amorphous InGaZnO4 (cooled at 270 K/ps), O atom (bonded to 1 In, 1 Ga and 1 Zn at 1.88 to 2.07 Å), defect-free, quenched sample 2 | r2SCAN with semicore states (remark: such values missed their lab check; a learned potential made the glass) | nuclear quadrupole coupling constant C_Q of ¹⁷O 4.28 MHz